Relaxed structures from a DFT study of interstitial H near the interface of amorphous HfO2 on amorphous Al2O3

They can include metastable forms and reference structures, such as a clean host or a free molecule. Learned potentials proposed many of the starting structures, and made any amorphous part.

A periodic cell (Al52HHf40O158, charge -1), relaxed in HSE06:
251
Lattice="11 0 0 0 11 0 0 0 23.3476" pbc="T T T"
Al 1.596 1.911 0.036
Al 7.716 5.644 0.011
Al 3.294 7.269 -0.001
Hf 10.942 6.596 0.146
O 0.768 4.564 0.168
O 2.422 0.412 0.478
Hf 4.796 2.296 0.459
O 9.743 2.975 0.649
O 3.718 5.591 0.57
O 7.047 7.193 0.646
Hf 1.319 9.722 0.551
Hf 8.205 1.775 0.788
Hf 4.569 10.032 0.981
O 1.666 7.735 1.136
Hf 8.02 8.884 1.114
O 9.943 8.135 1.187
O 4.414 7.877 1.358
O 8.549 10.926 1.474
O 7.417 4.958 1.639
O 1.151 2.117 1.771
Hf 5.361 5.872 1.859
O 6.294 9.785 1.9
O 4.454 1.1 2.014
O 5.059 3.764 1.954
O 10.102 5.625 2.032
Hf 0.067 3.867 2.236
O 3.158 9.941 2.396
O 0.642 10.058 2.414
O 7.075 1.762 2.588
Hf 2.4 0.852 2.815
Hf 2.908 7.986 3.043
O 1.614 4.534 3.147
Hf 10.636 8.394 3.154
O 8.451 9.051 3.202
Hf 8.428 5.293 3.353
O 3.923 6.293 3.35
Hf 7.421 10.911 3.401
O 6.613 6.504 3.515
O 9.572 3.538 3.629
Hf 5.37 2.69 3.689
O 1.19 7.286 3.721
O 3.554 1.885 4.16
O 9.441 6.991 4.216
O 7.098 3.966 4.356
O 9.013 0.595 4.485
O 1.332 0.917 4.509
O 4.556 4.266 4.641
Hf 2.657 5.176 4.685
Hf 7.5 7.952 4.773
O 3.344 8.719 4.808
O 6.419 9.782 4.787
O 10.773 9.17 5.026
Hf 8.432 2.529 5.099
O 6.506 1.569 5.154
Hf 10.812 0.122 5.502
O 1.945 3.541 5.633
Hf 5.752 5.586 5.676
O 7.78 6.044 5.754
O 5.796 7.611 5.9
O 4.22 0.303 6.103
O 1.375 6.081 6.115
Hf 10.564 7.229 6.142
Hf 4.687 9.317 6.053
Hf 2.665 1.65 6.156
O 10.299 2.082 6.219
O 10.108 5.144 6.2
O 8.596 8.609 6.278
O 3.846 5.926 6.479
O 1.432 0.036 6.858
O 8.129 3.21 6.938
O 4.393 2.869 7.014
Hf 0.684 4.176 7.086
Hf 5.69 1.282 7.219
O 0.964 8.221 7.37
O 9.923 10.642 7.411
O 7.766 0.852 7.542
Hf 8.467 5.147 7.523
O 6.319 5.058 7.555
Hf 7.954 9.859 7.62
O 5.912 10.169 7.695
Hf 2.594 6.944 7.761
O 1.634 2.445 7.857
O 9.611 6.976 7.92
O 3.729 8.721 7.855
Hf 9.463 1.812 8.12
O 10.08 3.828 8.435
Hf 0.653 9.957 8.403
O 1.554 5.322 8.496
Hf 4.917 4.068 8.637
O 3.885 0.861 8.655
O 6.035 2.398 8.945
O 4.131 5.928 9.246
O 10.981 0.812 9.402
O 8.442 9.283 9.407
Hf 4.31 10.015 9.417
O 8.422 5.507 9.571
Hf 2.195 1.713 9.661
O 2.142 10.385 9.734
O 3.292 3.517 9.797
Hf 9.435 7.358 9.945
O 0.036 8.666 9.945
O 2.292 7.295 10
O 5.831 8.543 9.973
O 8.921 2.209 10.053
O 5.894 0.028 10.396
O 0.878 3.565 10.408
Hf 2.209 5.191 10.442
Hf 9.649 4.07 10.535
O 5.716 4.041 10.799
Hf 4.539 7.207 10.776
Hf 5.567 1.96 10.898
O 10.608 6.008 10.989
Hf 7.243 9.653 11.074
O 3.673 9.027 11.2
O 3.714 1.426 11.281
Hf 10.186 0.893 11.358
Hf 1.566 8.925 11.374
O 8.33 7.9 11.548
O 1.3 1.367 11.627
O 8.244 0.307 11.785
O 8.323 4.578 12.05
Al 6.585 4.878 12.041
O 3.454 5.984 11.975
O 6.115 6.586 12.001
O 10.977 10.112 12.093
O 10.278 2.813 12.163
Al 1.017 3.101 12.161
O 1.317 4.821 12.552
O 6.422 2.048 12.722
Al 0.113 6.096 12.696
Al 2.758 1.101 12.763
O 1.261 7.433 12.776
Al 7.267 7.509 13.041
O 6.673 9.22 12.99
O 2.122 10.374 13.209
Al 8.07 1.288 13.37
O 2.3 2.767 13.397
O 9.836 0.741 13.618
Al 2.841 6.511 13.572
O 4.205 0.59 13.745
O 6.683 4.7 13.824
Al 8.5 4.491 13.913
O 10.036 5.542 13.914
H 8.575 7.175 13.938
Al 0.32 10.634 13.861
O 3.484 8.154 14.036
Al 5.586 1.521 14.229
O 8.633 2.763 14.273
Al 3.52 9.964 14.334
O 4.376 5.837 14.533
O 6.977 0.456 14.56
Al 1.739 3.9 14.717
Al 6.698 9.695 14.724
O 6.507 7.468 14.817
O 0.866 1.11 14.888
Al 10.255 2.071 14.862
O 1.961 5.715 14.971
Al 5.497 4.643 15.11
Al 4.759 7.535 15.108
O 0.029 3.659 15.178
O 10.748 9.64 15.186
O 5.276 2.861 15.327
O 5.051 9.526 15.379
O 8.13 9.226 15.631
O 8.439 5.185 15.751
Al 10.336 5.377 15.771
Al 8.126 7.36 15.778
O 2.914 10.678 15.841
O 2.547 3.053 16.021
Al 2.139 1.242 16.097
O 9.905 7.181 16.111
O 9.608 1.192 16.272
Al 9.268 10.412 16.333
Al 0.005 8.484 16.482
Al 2.248 6.234 16.743
O 4.186 7.337 16.757
O 5.882 4.853 16.876
Al 4.256 10.321 17.046
Al 5.491 2.445 17.106
O 0.616 5.497 17.052
O 1.561 7.9 17.13
O 5.165 0.787 17.164
O 7.239 2.807 17.338
Al 7.755 4.589 17.312
O 7.292 7.17 17.428
Al 8.515 1.641 17.549
O 10.332 9.737 17.614
O 7.972 10.97 17.604
O 2.365 1.495 17.804
Al 2.533 3.319 17.809
O 3.141 5.138 17.839
Al 5.57 7.638 17.813
O 9.537 4.207 17.95
O 5.481 9.368 18.056
O 2.886 10.084 18.294
O 4.379 3.153 18.407
Al 4.88 4.967 18.405
Al 0.036 5.055 18.678
Al 2.031 8.648 18.674
Al 6.897 10.193 18.712
O 1.089 3.579 18.839
O 9.12 1.938 19.143
O 7.582 5.054 19.052
O 5.276 6.57 19.159
O 9.688 6.657 19.232
Al 7.941 6.868 19.183
Al 2.546 0.548 19.343
Al 10.638 10.379 19.25
O 7.64 8.771 19.477
Al 8.828 3.744 19.584
O 0.56 8.92 19.649
O 0.733 0.677 19.663
O 1.07 6.188 19.773
O 2.972 7.947 19.961
O 6.663 0.402 20.073
Al 0.804 2.463 20.228
O 2.617 2.108 20.286
O 5.297 4.437 20.27
Al 10.864 7.401 20.251
Al 3.903 3.25 20.425
O 9.319 10.656 20.354
Al 8.233 1.221 20.519
O 10.31 3.885 20.623
O 3.699 10.716 20.597
Al 2.574 6.339 20.722
O 7.757 2.973 20.8
Al 5.654 6.09 20.978
O 7.235 6.912 20.965
O 2.937 4.613 21.139
Al 3.922 8.929 21.129
Al 5.258 0.305 21.235
Al 7.187 8.646 21.175
O 5.005 2.256 21.447
O 5.621 9.375 21.428
Al 6.348 3.49 21.596
O 4.295 7.025 21.712
O 10.565 7.662 21.925
O 0.548 2.365 22.065
Al 9.449 10.474 22.084
O 8.555 0.985 22.29
O 6.313 5.075 22.421
O 1.895 6.481 22.395
Al 10.376 3.78 22.456
O 8.206 9.28 22.468
O 9.354 5.334 22.777
O 3.176 9.072 22.819
O 10.985 10.457 22.782
Al 2.518 4.726 22.915
O 5.27 0.386 23.026
O 6.685 2.724 23.267
O 2.991 3.018 23.275

A periodic cell (Al52Hf40O158), relaxed in r2SCAN:
250
Lattice="11 0 0 0 11 0 0 0 23.3476" pbc="T T T"
Al 3.302 7.178 0.007
O 0.743 4.54 0.139
Hf 0.043 6.585 0.204
Hf 1.176 9.52 0.343
Hf 4.675 2.324 0.439
O 2.397 0.193 0.536
O 9.658 3.106 0.507
O 3.748 5.465 0.515
O 7.135 7.282 0.641
Hf 8.163 1.861 0.794
Hf 8.079 8.976 1.049
Hf 4.515 10.01 0.952
O 10.076 8.279 1.113
O 1.732 7.613 1.165
O 4.418 7.836 1.319
O 8.597 0.009 1.483
O 7.472 4.977 1.579
O 0.972 1.962 1.673
O 6.321 9.849 1.765
Hf 5.344 5.839 1.851
O 4.398 1.171 2.003
O 5.052 3.78 1.967
O 10.199 5.703 2.016
Hf 0.071 3.804 2.138
O 0.882 9.845 2.367
O 7.061 1.776 2.626
O 3.435 9.951 2.627
Hf 2.336 0.734 2.74
O 1.644 4.421 3.041
Hf 2.887 8.016 3.053
Hf 10.66 8.277 3.124
O 8.439 9.02 3.143
Hf 8.415 5.268 3.318
O 3.9 6.298 3.323
Hf 7.389 10.892 3.348
O 9.541 3.497 3.519
O 6.594 6.462 3.486
Hf 5.282 2.645 3.664
O 1.195 7.152 3.719
O 3.47 1.836 4.125
O 9.399 6.953 4.197
O 7.083 3.976 4.336
O 1.239 0.87 4.428
O 8.953 0.558 4.494
O 4.49 4.237 4.62
Hf 2.58 5.191 4.602
Hf 7.438 7.937 4.723
O 6.337 9.749 4.693
O 3.193 8.571 4.931
Hf 8.376 2.516 5.041
O 10.764 9.133 4.951
O 6.442 1.577 5.172
Hf 10.755 0.081 5.462
O 1.887 3.527 5.548
Hf 5.679 5.554 5.67
O 7.709 6.059 5.782
O 5.723 7.585 5.839
Hf 4.62 9.286 6.012
O 4.176 0.274 6.075
Hf 2.615 1.633 6.062
O 10.025 5.087 6.121
O 1.299 6.043 6.078
Hf 10.507 7.179 6.087
O 10.281 2.077 6.194
O 8.556 8.608 6.218
O 3.784 5.872 6.484
O 1.429 0.012 6.795
O 8.08 3.171 6.902
O 4.319 2.819 7.033
Hf 0.622 4.119 6.999
Hf 5.642 1.244 7.202
O 0.899 8.196 7.328
O 9.91 10.606 7.388
Hf 8.391 5.111 7.473
O 7.728 0.822 7.568
O 6.238 5.001 7.555
Hf 7.932 9.831 7.599
Hf 2.521 6.926 7.712
O 5.89 10.09 7.67
O 1.621 2.428 7.809
O 3.698 8.669 7.845
O 9.577 6.926 7.868
Hf 9.434 1.798 8.076
Hf 0.69 9.944 8.34
O 10.027 3.812 8.398
O 1.489 5.265 8.427
O 3.93 0.74 8.65
Hf 4.831 4.029 8.66
O 6.002 2.378 8.936
O 0.039 0.818 9.288
O 4.088 5.921 9.311
O 8.416 9.252 9.391
Hf 4.346 9.868 9.414
Hf 2.292 1.636 9.557
O 8.361 5.495 9.551
O 2.172 10.307 9.73
O 3.11 3.542 9.755
O 2.062 7.271 9.905
Hf 9.471 7.384 9.861
O 5.862 8.414 10.047
O 10.969 8.778 9.956
O 8.964 2.174 10.074
Hf 2.042 5.248 10.371
O 5.949 10.925 10.403
Hf 9.534 4.119 10.471
O 0.602 3.736 10.631
O 5.643 3.975 10.822
Hf 5.683 1.869 10.893
Hf 4.645 7.038 10.892
O 10.552 6.05 10.979
Hf 7.302 9.592 11.115
Hf 10.278 0.789 11.21
O 3.805 1.468 11.204
O 3.665 8.836 11.164
Hf 1.559 8.884 11.352
O 1.376 1.429 11.451
O 8.438 7.855 11.522
O 8.377 0.21 11.892
O 3.24 5.928 11.985
O 6.245 6.411 12.043
O 8.331 4.283 12.1
Al 6.585 4.657 12.11
O 10.972 10.169 12.166
Al 0.854 3.059 12.263
O 10.315 2.228 12.594
Al 2.792 1.17 12.662
O 6.524 2.027 12.721
O 1.149 7.392 12.747
Al 10.758 6.241 12.762
O 0.663 4.726 13.04
Al 7.546 7.281 13.001
O 6.843 9.043 13.009
O 2.194 10.419 13.104
O 2.259 2.844 13.344
Al 8.176 1.168 13.469
O 4.273 0.618 13.613
O 9.095 6.258 13.553
Al 2.751 6.596 13.596
O 6.623 4.518 13.895
O 3.574 8.164 13.942
Al 0.361 10.547 13.928
Al 8.416 4.438 14.059
Al 5.626 1.528 14.194
Al 3.587 9.991 14.229
O 9.574 0.275 14.38
O 8.608 2.68 14.392
O 4.405 5.824 14.456
O 6.936 0.405 14.585
Al 1.512 4.084 14.644
Al 6.823 9.636 14.69
O 0.854 1.119 14.831
O 6.778 7.297 14.76
Al 10.24 2.072 14.96
O 1.962 5.822 15.033
Al 4.892 7.494 15.004
O 0.304 9.2 14.959
Al 5.398 4.571 15.15
O 10.801 3.834 15.274
O 5.158 9.445 15.3
O 5.228 2.749 15.443
O 8.254 9.182 15.642
O 3.108 10.835 15.741
O 8.421 5.139 15.818
Al 8.207 7.35 15.942
Al 2.169 1.327 16.005
O 2.351 3.173 15.958
Al 9.247 10.642 16.2
O 9.945 7.049 16.268
Al 10.232 5.171 16.438
Al 0.075 8.424 16.445
O 9.86 1.424 16.563
O 4.253 7.292 16.653
Al 2.295 6.25 16.786
O 5.837 4.901 16.888
Al 4.316 10.293 16.995
Al 5.531 2.351 17.219
O 1.608 7.867 17.185
O 0.746 5.449 17.312
O 7.242 2.885 17.445
Al 7.613 4.7 17.366
O 10.382 9.831 17.392
O 8.011 0.113 17.539
O 5.361 0.66 17.474
O 7.308 7.155 17.485
Al 8.59 1.779 17.645
O 2.515 1.543 17.712
Al 2.514 3.378 17.752
Al 5.555 7.6 17.793
O 3.184 5.137 17.875
O 9.587 4.417 17.979
O 5.482 9.308 17.985
O 2.929 10.073 18.175
O 4.412 3.145 18.427
Al 4.884 4.965 18.455
Al 6.766 10.396 18.572
Al 2.078 8.666 18.668
O 1.16 3.523 18.939
Al 0.178 5.028 19.003
O 7.597 5.181 19.102
Al 10.639 10.425 19.082
Al 2.668 0.514 19.228
O 9.165 2.133 19.232
O 5.244 6.586 19.165
Al 7.965 7.059 19.255
O 7.583 8.977 19.424
O 0.837 0.639 19.5
O 9.666 6.978 19.512
Al 8.808 3.922 19.645
O 0.593 9.022 19.563
O 1.09 6.29 19.923
O 3.001 7.972 19.968
O 6.684 0.496 20.08
Al 0.969 2.289 20.185
O 2.727 1.994 20.284
O 5.333 4.46 20.278
O 9.441 10.81 20.325
Al 3.947 3.226 20.384
Al 10.977 7.607 20.414
Al 8.248 1.325 20.548
O 3.77 10.672 20.515
O 10.28 4.304 20.562
Al 2.659 6.343 20.761
O 7.835 3.103 20.916
Al 5.705 6.137 20.965
O 7.207 7.084 20.957
O 2.953 4.56 21.102
Al 7.226 8.828 21.139
Al 3.962 8.928 21.141
Al 5.264 0.355 21.245
O 5.045 2.284 21.43
O 5.64 9.435 21.558
Al 6.357 3.541 21.652
O 4.304 7.004 21.707
O 0.456 2.43 21.898
O 0.082 8.131 22.13
Al 9.565 10.64 22.066
O 8.491 1.022 22.305
Al 10.367 3.897 22.346
O 6.389 5.16 22.401
O 1.925 6.375 22.414
O 8.386 9.343 22.393
O 9.428 5.576 22.723
O 3.104 8.997 22.785
Al 2.493 4.59 22.883
O 0.076 10.975 22.87
O 5.146 0.44 23.028
O 2.806 2.828 23.223
Al 1.329 1.576 23.275
O 6.607 2.761 23.307
Al 7.77 5.759 23.338

A periodic cell (Al104HHf80O316, charge +1), relaxed in HSE06:
501
Lattice="11 11 0 -11 11 0 0 0 23.3476" pbc="T T T"
Al 3.3 7.18 0.012
Al 3.317 18.173 0.017
O 0.748 4.539 0.133
Hf 0.044 6.585 0.181
O 0.757 15.531 0.159
Hf 1.179 9.525 0.349
Hf 0.044 17.567 0.261
Hf 1.195 20.523 0.333
Hf -6.312 13.298 0.431
Hf 4.688 13.314 0.439
O -1.337 3.095 0.502
O 3.753 5.471 0.515
O -8.597 11.197 0.515
O 2.398 11.192 0.54
O -1.325 14.08 0.513
O 3.762 16.46 0.521
O -3.826 7.282 0.596
O 7.124 7.273 0.633
Hf -2.819 12.834 0.781
Hf 8.158 12.861 0.795
Hf -2.904 8.969 1.025
Hf -6.475 10.002 0.962
Hf 4.516 10.007 0.966
O 1.733 7.618 1.146
O -0.904 8.28 1.095
Hf 8.061 8.958 1.077
O 1.739 18.627 1.174
O -0.961 19.23 1.161
O -6.573 7.822 1.336
O 4.414 7.834 1.325
O -2.391 10.992 1.478
O 8.581 11.004 1.472
O -3.552 4.983 1.564
O -3.537 15.987 1.592
O 0.99 1.968 1.674
O 0.991 12.957 1.677
Hf 5.347 5.817 1.847
O -4.664 9.832 1.758
O 6.314 9.841 1.795
Hf -5.669 5.822 1.873
O -0.82 5.688 1.988
O -6.6 12.138 1.989
O 4.393 12.159 2.002
O -5.945 14.751 1.953
O 5.045 14.767 1.975
O -0.821 16.639 2.02
Hf 0.073 3.804 2.127
Hf 0.075 14.784 2.163
O 0.855 20.895 2.339
O 0.871 9.856 2.356
O -7.596 9.933 2.607
O 3.422 9.938 2.63
O -3.93 12.747 2.621
O 7.044 12.775 2.608
Hf -8.658 11.732 2.737
Hf 2.345 11.728 2.743
Hf 2.891 7.996 3.047
O 1.631 4.413 3.053
Hf -0.344 8.296 3.12
O -2.556 8.998 3.126
O 1.627 15.437 3.08
Hf 2.884 19.004 3.068
Hf -0.354 19.384 3.149
O 8.446 9.056 3.163
Hf -2.58 5.265 3.285
O 3.899 6.274 3.313
Hf -3.589 10.868 3.338
Hf -2.57 16.269 3.33
O 3.884 17.279 3.33
Hf 7.391 10.909 3.362
O -1.457 3.504 3.509
O -4.398 6.452 3.498
O -1.46 14.488 3.538
O -4.409 17.461 3.492
O 1.185 7.171 3.687
Hf -5.697 13.626 3.661
Hf 5.29 13.636 3.669
O 1.156 18.236 3.737
O -7.499 12.801 4.132
O 3.477 12.837 4.13
O -1.6 6.938 4.189
O -1.581 17.981 4.178
O -3.895 3.982 4.342
O -3.92 14.956 4.327
O -9.738 11.867 4.437
O 1.255 11.86 4.436
O -2.038 11.55 4.49
O 8.967 11.592 4.484
Hf 2.599 5.158 4.6
O -6.495 15.22 4.6
O 4.522 15.232 4.641
Hf 2.621 16.151 4.629
Hf -3.549 7.925 4.73
Hf 7.468 7.937 4.721
O -4.637 9.742 4.703
O 6.36 9.75 4.708
O 3.225 8.523 4.928
O -7.762 8.576 4.929
O -0.242 9.133 4.942
Hf -2.618 13.501 5.044
O -0.247 20.179 4.994
Hf 8.392 13.535 5.054
O -4.543 12.571 5.191
O 6.457 12.577 5.154
Hf -0.234 11.076 5.461
Hf 10.765 11.13 5.482
O 1.908 3.505 5.568
O 1.901 14.512 5.575
Hf -5.289 16.552 5.609
Hf -5.287 5.551 5.695
O -3.247 17.026 5.713
O -3.276 6.069 5.824
O 5.768 7.576 5.846
O -5.254 7.584 5.858
O 1.298 6.037 6.037
Hf -6.353 9.284 6.032
Hf 4.645 9.264 5.997
Hf -0.517 7.161 6.082
O -6.813 11.27 6.13
O 4.183 11.251 6.059
Hf -8.364 12.622 6.076
Hf 2.623 12.617 6.069
O -0.925 16.1 6.117
O 1.349 17.042 6.086
Hf -0.431 18.192 6.069
O -0.703 2.098 6.203
O -0.963 5.072 6.156
O -2.426 8.605 6.217
O 8.561 8.603 6.228
O -0.717 13.052 6.197
O 3.807 5.861 6.448
O 3.811 16.874 6.495
O -9.579 11.021 6.811
O 1.426 11.004 6.803
O -2.894 3.165 6.925
O -2.881 14.174 6.902
Hf 0.63 4.087 7.005
O -6.646 13.817 7.007
O 4.318 13.786 7.047
Hf 0.649 15.135 7.019
Hf -5.33 12.248 7.219
Hf 5.636 12.216 7.188
O 0.888 8.189 7.292
O 0.94 19.205 7.336
O -1.086 10.603 7.391
O 9.908 10.632 7.41
Hf -2.572 16.123 7.438
Hf -2.588 5.101 7.51
O 7.717 11.805 7.517
O -4.718 16.025 7.502
O -4.753 4.966 7.567
Hf 2.51 6.929 7.619
Hf -3.057 9.832 7.592
Hf 7.934 9.825 7.592
O -3.249 11.828 7.608
O -5.095 10.114 7.683
O 5.89 10.066 7.671
Hf 2.565 17.932 7.722
O 1.636 2.402 7.842
O 3.706 8.639 7.815
O 1.615 13.423 7.819
O -1.392 17.929 7.844
O -1.419 6.92 7.874
O -7.285 8.685 7.869
Hf -1.591 1.796 8.095
Hf -1.534 12.796 8.083
Hf 0.674 9.921 8.331
O -0.927 3.793 8.444
O 1.602 5.233 8.358
O -0.951 14.817 8.391
Hf 0.671 20.958 8.35
O 1.459 16.323 8.459
O 3.909 11.686 8.633
Hf -6.124 15.038 8.585
O -7.057 11.808 8.732
Hf 4.852 15.006 8.684
O 5.989 13.323 8.93
O -4.973 13.416 8.939
O 4.138 5.911 9.345
O 0.068 11.78 9.3
O 4.081 16.885 9.312
O -0.013 0.815 9.38
O -2.621 9.223 9.381
O 8.428 9.232 9.384
Hf 4.345 9.822 9.392
Hf -6.678 9.927 9.44
Hf 2.316 12.61 9.547
O -2.612 16.508 9.527
O -2.624 5.479 9.555
Hf -8.763 12.654 9.632
O 3.245 3.49 9.73
O 2.17 10.248 9.737
O -8.857 10.355 9.734
O 3.093 14.528 9.74
Hf -1.519 18.377 9.842
Hf -1.578 7.33 9.872
O 2.011 7.252 9.858
O -0.058 8.761 9.937
O 0.023 19.702 9.917
O -2.164 2.177 10.005
O 5.887 8.38 10.036
O 2.214 18.282 9.979
O -5.207 8.462 10.065
O -1.927 13.181 10.109
Hf 2.205 5.234 10.28
O 5.898 10.866 10.406
O -5.072 10.974 10.437
Hf -1.435 15.144 10.447
Hf 2.07 16.211 10.37
Hf -1.422 4.053 10.53
O 0.804 3.805 10.57
O 0.607 14.725 10.677
O 5.623 14.938 10.787
Hf 4.731 7.01 10.921
Hf -6.489 7.116 10.869
Hf 5.751 12.828 10.878
Hf -5.452 12.912 10.881
O -5.329 14.996 10.858
O -0.495 6.048 11.024
O -0.421 17.047 10.979
O 3.673 8.769 11.138
Hf -3.726 9.61 11.095
Hf 7.305 9.57 11.097
O -7.37 8.952 11.226
Hf -0.673 11.778 11.228
O 3.855 12.485 11.192
Hf -0.797 0.845 11.303
Hf 1.566 8.804 11.253
O -7.308 12.452 11.284
O 1.425 12.428 11.441
Hf 1.531 19.892 11.365
O -2.633 7.852 11.502
O -2.53 18.856 11.523
O 1.273 1.449 11.601
O 8.241 11.28 11.779
O -2.574 11.195 11.887
O 3.221 5.987 11.983
O -4.878 6.459 12.025
O 3.211 16.919 12.017
O -0.836 2.707 12.106
O -2.767 4.424 12.058
Al -4.503 4.716 12.068
O 6.312 6.395 12.062
O -2.608 15.259 12.104
Al -4.35 15.636 12.12
O -0.019 21.111 12.113
Al 0.871 3.181 12.233
O 0.026 10.144 12.17
Al 0.893 14.035 12.296
Al 2.856 12.174 12.652
O -4.522 12.974 12.684
O -0.559 13.111 12.747
O 6.525 13.103 12.734
Al -0.274 6.242 12.773
Al -8.281 12.2 12.763
Al -0.225 17.216 12.761
O 1.118 18.413 12.818
O 1.082 7.453 12.875
Al -3.536 7.299 12.964
O 6.894 9.038 13.018
O -4.182 9.067 12.993
Al -3.405 18.279 13.011
O 0.641 4.77 13.116
O 0.691 15.708 13.059
O -8.88 10.437 13.233
O 2.218 10.48 13.171
Al 8.149 12.336 13.347
O 2.233 2.91 13.369
Al -2.834 12.122 13.447
O 2.281 13.807 13.385
O -1.943 6.32 13.569
Al 2.816 6.571 13.636
O 4.351 11.599 13.591
O -1.879 17.24 13.558
Al 2.738 17.59 13.626
O -6.783 11.648 13.687
O 9.843 11.737 13.68
O -4.433 4.577 13.87
Al 0.413 10.626 13.891
O -4.339 15.5 13.896
Al 0.335 21.656 13.884
Al -2.643 4.532 13.98
O -7.48 8.179 13.993
O 3.584 8.175 13.973
Al -2.55 15.416 14.066
H 0.688 8.385 14.161
Al 3.634 10.012 14.239
Al -5.372 12.518 14.195
Al 5.667 12.537 14.201
O -2.349 2.807 14.313
Al -7.428 10.008 14.282
O -2.4 13.642 14.344
O 4.439 5.836 14.442
O -1.394 11.194 14.384
O 7.055 11.458 14.536
O 4.367 16.846 14.49
O -4.057 11.382 14.581
Al 1.525 4.077 14.687
O -4.259 7.341 14.748
Al -4.191 9.599 14.686
Al 6.861 9.697 14.667
Al 1.508 15.08 14.669
O 6.803 7.258 14.753
O 0.44 9.071 14.842
O 0.878 1.187 14.891
Al -0.763 2.108 14.925
O 0.847 12.073 14.929
Al -0.758 13.058 14.904
Al -6.141 7.514 15.028
Al 4.937 7.511 15.009
O 1.999 5.819 15.065
Al -5.567 15.58 15.146
Al 5.37 15.582 15.142
O 1.94 16.822 15.062
O -0.186 20.624 15.222
O -5.858 9.455 15.307
O 5.208 9.47 15.279
O -0.213 14.83 15.271
O -0.159 3.798 15.352
O -5.74 13.762 15.434
O 5.216 13.759 15.417
O -2.745 9.172 15.636
O 8.23 9.164 15.647
O 3.149 10.848 15.746
O -2.584 5.191 15.797
O -7.92 10.814 15.8
O -2.564 16.142 15.829
Al -2.799 7.314 15.904
Al -2.791 18.306 15.928
O 2.409 3.186 15.992
Al -8.803 12.344 16.046
Al 2.203 12.334 16.025
O 2.346 14.177 15.981
O -1.036 7.069 16.221
Al -1.83 10.683 16.183
O -1.03 18.061 16.22
O 9.664 12.202 16.331
Al -0.769 5.164 16.435
Al 9.325 10.409 16.373
Al -0.757 16.163 16.449
Al 0.074 8.409 16.48
O -1.228 12.448 16.507
Al 0.045 19.44 16.515
O -6.744 7.305 16.684
O 4.314 7.307 16.653
Al 2.285 6.238 16.809
Al 2.291 17.254 16.804
O -5.153 15.91 16.892
O 5.838 15.873 16.875
Al -6.681 10.307 17.031
Al 4.351 10.306 17.004
O 1.633 7.887 17.156
Al -5.47 13.37 17.212
Al 5.519 13.368 17.192
O 1.61 18.908 17.163
Al -3.381 4.658 17.326
O 0.722 5.488 17.328
O -0.564 9.888 17.268
O 0.738 16.479 17.34
O 5.367 11.683 17.426
O 7.254 13.843 17.36
Al -3.378 15.717 17.387
O -3.681 7.151 17.466
O -5.649 11.684 17.456
O -3.766 13.904 17.465
O -3.648 18.137 17.5
O 8.023 10.984 17.611
O -2.983 11.109 17.568
Al 8.529 12.659 17.567
Al -2.431 12.794 17.65
O -0.647 20.686 17.644
O -8.492 12.546 17.75
O 2.534 12.546 17.725
Al 2.543 3.381 17.785
Al -5.422 7.609 17.8
Al 5.601 7.599 17.802
Al 2.529 14.38 17.772
O -1.416 4.376 17.938
O 3.184 5.162 17.903
O 3.189 16.143 17.881
O -5.498 9.32 17.996
O 5.501 9.31 17.998
O -1.409 15.424 17.988
O -8.064 10.072 18.214
O 2.948 10.075 18.173
O -6.59 14.165 18.421
O 4.417 14.152 18.416
Al 4.889 4.978 18.46
Al 4.897 15.964 18.451
Al -4.198 10.363 18.604
Al 2.094 8.672 18.661
Al 6.798 10.315 18.653
Al 2.098 19.656 18.696
O 1.164 3.54 18.937
O 1.165 14.525 18.945
Al 0.154 5.037 19.01
Al -0.35 10.445 19.029
Al 0.183 16.034 19.029
O -1.868 2.061 19.139
O -3.4 5.13 19.057
O -3.385 16.177 19.125
O -5.713 6.575 19.158
O 5.272 6.59 19.175
Al -3.022 7.001 19.229
Al 2.689 11.514 19.231
O -1.822 13.129 19.224
Al -0.314 21.383 19.245
Al -8.326 11.515 19.261
Al -3.008 18.031 19.3
O -3.373 8.942 19.411
O -1.308 6.891 19.457
O 7.582 8.909 19.484
O 0.549 8.993 19.466
O -10.154 11.649 19.547
O 0.855 11.631 19.491
O -1.301 17.971 19.549
Al -2.191 3.852 19.582
Al -2.179 14.912 19.653
O 0.683 20.01 19.699
O 1.094 6.275 19.932
O 1.116 17.282 19.945
O 2.979 7.98 19.981
O 3.058 18.936 19.951
O -4.299 11.478 20.081
O 6.687 11.451 20.096
Al 0.988 2.317 20.197
Al 0.984 13.287 20.188
O -1.542 10.802 20.284
O -8.259 13.009 20.288
O 2.739 12.993 20.279
O -5.658 15.456 20.278
O 5.334 15.451 20.268
Al -0.03 7.589 20.377
O 9.441 10.793 20.395
Al -7.038 14.233 20.4
Al 3.957 14.224 20.393
O -0.735 4.234 20.534
O -7.226 10.667 20.535
O 3.779 10.663 20.517
Al -2.739 12.317 20.539
Al 8.254 12.29 20.526
Al 0.006 18.579 20.477
O -0.712 15.292 20.575
Al 2.66 6.341 20.771
Al 2.688 17.331 20.782
O -3.762 7.053 20.928
O -3.161 14.085 20.905
O 7.825 14.053 20.851
Al -5.276 6.121 20.958
Al 5.708 6.12 20.982
O -3.774 18.04 21.007
O 2.965 4.563 21.11
Al -3.749 8.794 21.121
Al -7.017 8.911 21.139
O 2.968 15.552 21.117
Al 7.22 8.781 21.198
Al 3.96 8.92 21.151
Al -5.719 11.331 21.243
Al 5.268 11.338 21.256
O -5.944 13.276 21.433
O 5.054 13.271 21.424
O -5.334 9.413 21.511
O 5.637 9.415 21.568
Al 6.377 14.517 21.629
O -6.675 6.987 21.713
O 4.301 7 21.7
Al -4.628 14.522 21.657
O 0.476 2.431 21.909
O 0.479 13.429 21.901
Al -1.411 10.622 22.026
O 0.064 8.106 22.085
Al 9.531 10.652 22.139
O 0.081 19.105 22.189
Al -0.629 3.886 22.342
O -2.474 12.007 22.286
O 8.467 12.036 22.305
O -4.575 5.138 22.363
O 1.929 6.372 22.417
O -2.598 9.339 22.366
O 8.37 9.339 22.433
Al -0.616 14.892 22.365
O -4.615 16.132 22.416
O 1.941 17.369 22.43
O -1.561 5.55 22.702
O -1.562 16.559 22.743
O -7.866 8.986 22.787
O 3.11 8.998 22.79
O 0.091 10.956 22.837
Al 2.503 4.591 22.888
O -10.936 10.965 22.891
Al 2.503 15.588 22.893
O -5.835 11.411 23.02
O 5.151 11.429 23.033
O 2.825 2.832 23.225
O 2.823 13.826 23.226
Al 1.346 1.588 23.283
Al -3.22 5.744 23.321
Al 1.349 12.585 23.28
O -4.377 13.73 23.302
O 6.61 13.762 23.294
Al -3.228 16.748 23.343
